Simulation summary

Compound & Symmetry & Theory & E$_{form}$ [eV per atom] \\
\hline
monoclinic WMoS$_2$Se$_2$ & Cm, #8 & PET-OMAD-S+D3(BJ) (machine-learned potential) & -0.9 \\